formula	theory	remark	result
gas-phase reaction of RhCl(PF3) with H2S giving the oxidative-addition product RhH(SH)Cl(PF3)	PW6B95-D3(BJ)//ωB97X-D3(BJ)	the same calculation in ωB97M-V missed its lab check on transition metals' reaction enthalpies	reaction enthalpy at 298 K -106.3 kJ/mol
gas-phase ion-pair formation e⁻ + Co(CO)2(NO)(PMe3) → Co(CO)(NO)(PMe3)⁻ + CO⁺ + e⁻	PBE0-D3(BJ)//ωB97X-D3(BJ)	not checked against measurements	thermochemical threshold energy at 0 K 14.72 eV